Simulation summary

Task: estimate the DFT-LDA result for ZrO₂ with the monoclinic P21/c crystal structure (on a (011) polar-phase template at +1% epitaxial strain, each phase in its own minimum-energy orientation) (remark: not checked against measurements).
Answer: one third of the trace of the static dielectric tensor at fixed strain 21.2, static permittivity normal to the film (at fixed strain, with its long axis in the film's plane and its twofold axis at about 45° to the film's normal) 23.2, average ion-clamped dielectric constant ε∞ 5.39, lowest principal static κ at fixed strain 16.8, median principal value of the static relative permittivity tensor, constant strain 23.2 and highest principal static k value at fixed strain 23.6

Task: estimate the r2SCAN-D4//ωB97X-D3(BJ) result for the gas-phase dissociative ionization e⁻ + i-C3F7OCH3 → i-C3F7⁺ + OCH3 + 2 e⁻ (parent molecule: heptafluoroisopropyl methyl ether).
Answer: 0 K thermochemical threshold energy 13.59 eV

Task: estimate the r2SCAN + spin-orbit coupling result for TiAl3-type NbGa₃ (r2SCAN lattice parameters and atomic positions).
Answer: ballistic conductance per unit area across the (001) plane 0.126 ×10¹⁵ S/m², ballistic conductance per unit area across the (100) plane 0.121 ×10¹⁵ S/m², ballistic conductance per unit area across the (110) plane 0.119 ×10¹⁵ S/m², ballistic conductance per unit area across the (101) plane 0.127 ×10¹⁵ S/m² and ballistic conductance per unit area across the (111) plane 0.123 ×10¹⁵ S/m²

Q: What does ωB97X-D3(BJ) give for the gas-phase reaction NH3 + cyclo[CH2SiH2CH2SiH2] → CH3SiH2CH2SiH2NH2 (second reactant: a molecular model of a carbosilane ring of two Si; surface modeled: a low-k organosilicate)?
A: The Hirshfeld charge of the reaction-site Si atom in the product is 0.36 e.

Q: What does CCSD(T)//ωB97X-D3(BJ) give for dissociative ionization of gas-phase PtOCl by electron impact to give PtO⁺ + Cl + 2e⁻ (remark: not checked against measurements; some of this molecule's thresholds have a large triples correction; a ground state's spin is unsure)?
A: The 0 K thermochemical threshold energy is 13.23 eV.

Q: What does PBEsol + defect scattering theory give for nickel incorporated on the aluminum sublattice in Al₃Sc (Pm-3m, #221) (remark: not checked against measurements)?
A: The dilute-limit defect resistivity per at.% is 9.88 μΩ cm per at.%.

Task: estimate the RPBE on r2SCAN geometries result for one impact of a neutral 25 eV Ar atom on (2×1)-reconstructed Si₀.₅Ge₀.₅(100) surface with every dimer atom capped by a single Cl (incident along the normal, on a line that passes 0.53 Å from Cl 2.0 Å above the top and 1.22 Å from Ge at the top, slab at 0 K, at the moment of the greatest force on the projectile) (remark: not checked against measurements; one trajectory, not a mean).
Answer: potential energy U, with U = 0 for the slab at rest and the projectile infinitely far away 12.77 eV

Task: estimate the transition-state theory on ωB97M-V//r2SCAN+rVV10 result for the ligand transfer O* + COCl2 → O-COCl* + Cl*, which hands Cl to a top Mo atom (originally bonded to 6 O) on bare (010) surface of α-MoO₃ (cell area 1.29 nm²) (remark: not checked against measurements; the slab may be too thin).
Answer: log10 of the reaction rate per free site (s⁻¹) from the gas at 1 Torr and 150 °C -20.2, log10 of the reaction rate per free site (s⁻¹) from the gas at 1 Torr and 250 °C -16.1, log10 of the reaction rate per free site (s⁻¹) from the gas at 1 Torr and 350 °C -13.3, common logarithm of the elementary-step rate constant in s⁻¹ at 150 °C, referenced to the adsorbed state -12.6, common logarithm of the elementary-step rate constant in s⁻¹ at 250 °C, referenced to the adsorbed state -7.9 and common logarithm of the elementary-step rate constant in s⁻¹ at 350 °C, referenced to the adsorbed state -4.7

Task: estimate the PBE0-D3(BJ)//ωB97X-D3(BJ) result for gaseous La(OH) (name: hydroxolanthanum).
Answer: electronic energy of the triplet state with respect to the singlet state 0.12 eV

Task: estimate the ωB97M-V//ωB97X-D3(BJ) result for the gas-phase dissociative ionization e⁻ + HfCl3(NEtMe) → HfCl2(NEtMe) + Cl⁺ + 2 e⁻ (remark: not checked against measurements).
Answer: 0 K thermochemical threshold energy 18.34 eV

Q: What does HSE06-D3(BJ)//r2SCAN+rVV10 give for the reaction Ga* + 3 F* + CH4(g) → Ga vacancy + GaF2(CH3)(g) + HF(g) at a top Ga atom (originally bonded to 3 F and 2 O) on fluorinated β-Ga2O3(010), with 11.6 F per nm² (1.37 nm² cell) (remark: r2SCAN+rVV10 missed its lab check on which materials etch; the surface is metastable, as it has a lower form)?
A: The overall reaction energy per atom removed is 4.81 eV.

Task: estimate the rev-vdW-DF2//r2SCAN+rVV10 result for the reaction MoCl5 → MoCl4* + Cl* on unpassivated (010)-oriented NiSi (Pnma axes, with b the smallest lattice constant) (supercell area of 1.13 nm²) (remark: not checked against measurements; the slab has a lower form).
Answer: E(adsorbed products) − E(separated reactants) -3.97 eV

Task: estimate the optB88-vdW//r2SCAN+rVV10 result for the reaction Mo(NtBu)2(NMe2)2 → Mo(NtBu)2(NMe2)* + NMe2* (Mo(NtBu)2(NMe2)2 = bis(tert-butylimido)bis(dimethylamido)molybdenum) at a full inhibitor layer of butanethiol (bound by BuSH → C4H9S* + ½ H2; 5.6 per nm²), less one molecule per cell, on clean TiN(100) (supercell area of 1.78 nm²) (remark: not checked against measurements; a surface atom is drawn up, over an unknown barrier; from a constrained structure, not a true saddle; its electronic state is in doubt; the reference layer relaxed to a lower form).
Answer: TS energy relative to separated reactants 4.66 eV, activation energy Ea referenced to the adsorbed state 5.64 eV and transition-state destabilization by the inhibitor (positive if raised), inhibited minus uninhibited surface at their respective best sites 7.28 eV

Q: What does r2SCAN ΔSCF give for an O atom (of a hydroxyl; neighbours Ga at 2.01 Å (which has 5 O), Zn at 2.14 Å (4 O), In at 2.33 Å (6 O); H at 0.985 Å; 0.98 Å from the defect) at interstitial H (charge +1; as a hydroxyl; nearest metals Ga at 2.5 Å, Zn at 2.7 Å, In at 2.8 Å, Ga at 3.4 Å and Ga at 3.4 Å) in a-InGaZnO (In:Ga:Zn = 1:3:2) (remark: a learned potential made the glass; without the cell's charged background, about 0.2 eV higher per unit of positive charge)?
A: The O 1s core-level binding energy shift relative to the O average in the defect-free film is 1.91 eV.

Q: What does ωB97X-D3(BJ) give for gaseous PdO2⁻ (doublet, anion of: palladium dioxide) (remark: a ground state's spin is unsure)?
A: The mode 1 harmonic frequency (4 modes sorted low to high) is 118 cm⁻¹, the mode 2 harmonic frequency (4 modes sorted low to high) is 151 cm⁻¹, the mode 3 harmonic frequency (4 modes sorted low to high) is 499 cm⁻¹ and the mode 4 harmonic frequency (4 modes sorted low to high) is 715 cm⁻¹.

Task: estimate the DFT-LDA result for monoclinic (P21/c) Hf0.5Zr0.5O2 with Sn on 18.8% of the cation sites (stress-free, one quasi-random Hf13Zr13Sn6O64 cell).
Answer: one third of the trace of the static dielectric tensor at fixed strain 18.3, lowest principal static κ at fixed strain 15.1, median principal value of the static relative permittivity tensor, constant strain 18.7 and highest principal static k value at fixed strain 21.2